r2SCAN+rVV10 run on m-ZrO2 (011) slab in vacuum (P21/c, 8 cation layers), in-plane lattice relaxed, with areas as cut, bare (remark: not checked against measurements) finished: lower principal in-plane strain from the bulk's lattice (positive if tensile) = -1.65 %, higher principal in-plane strain from the bulk's lattice (positive if tensile) = 1.02 %, energy gained by relaxing the in-plane lattice = 7.1 meV per cation
r²SCAN run on Re_Ta in a-Ru50Ta50, mean over sites (remark: not checked against measurements; a learned potential made the glass; only 1 site gave a value; sites were chosen for an easy hop of the host's atom) finished: attractive interaction energy with a neighbouring Ta vacancy (negative if repulsive) = -0.04 eV
LAK on r2SCAN geometries run on amorphous InGaZnO4 of low density (4.75 g/cm³), Ga atom (neighbours O at 1.84, 1.85, 1.85 and 1.91 Å; nearest metal Ga at 3.06 Å; 4.77 Å from the defect) at an O vacancy (charge +1; the missing O was bonded to 1 In and 1 Ga; nearest metals Ga at 1.9 Å, In at 1.9 Å, In at 3.2 Å, Zn at 3.5 Å and Zn at 3.9 Å) (remark: a learned potential made the glass; this form is never the stable one in HSE06) finished: local s spin magnetization inside the PAW sphere = 0.001 electrons, np↑ − np↓ within the atomic PAW sphere = 0.002 electrons, spin-up minus spin-down d occupation in the atom's PAW sphere = 0.001 electrons
HSE06 on r2SCAN geometries run on interstitial Bi in organosilicate glass (SiCOH) with a CH3/Si ratio of 2/3, charge -1, Fermi level at mid-gap, mean over cells' lowest sites (remark: not checked against measurements; the glass is a bond-switching model) finished: incorporation energy relative to an isolated Bi atom = 2.19 eV
CCSD(T)-corrected RPA+rSE//r2SCAN+rVV10 run on SiH4 adsorbed on Si(111), with one CH3 on each top Si atom, coverage 0.87 per nm², intact (remark: not checked against measurements) finished: Ead (negative values indicate attraction to the surface) = -0.13 eV
scalar-relativistic r2SCAN run on isolated B⁰–Sr⁰ atom pair, lowest electronic state found, the interaction energy over the bare nuclei's repulsion (remark: not checked against measurements) finished: screening function at an interatomic distance of 1.5 Å = 0.00300, screening function at an interatomic distance of 1.6 Å = 0.00213, screening function at an interatomic distance of 1.8 Å = 0.000821, screening function at an interatomic distance of 2 Å = -0.000301, screening function at an interatomic distance of 2.2 Å = -0.000979
HSE06 run on Li5Ni3N3 (P-62m, #189) (remark: not checked against measurements; this method has a lower state, which isn't used) finished: product of bulk resistivity and electron mean free path for current along a, with constant mean free path = 217 ×10⁻¹⁶ Ω m², c-axis ρ₀λ figure of merit in the constant-mean-free-path approximation = 3.97 ×10⁻¹⁶ Ω m², product of bulk resistivity and electron mean free path, averaged over current directions, with constant mean free path = 11.5 ×10⁻¹⁶ Ω m²
ωB97M-V//ωB97X-D3(BJ) run on gas-phase ion-pair formation e⁻ + Ti(NMe2)2 → Ti(NMe2)⁺ + NMe2⁻ + e⁻ (remark: not checked against measurements) finished: thermochemical threshold Eth(0 K) = 8.80 eV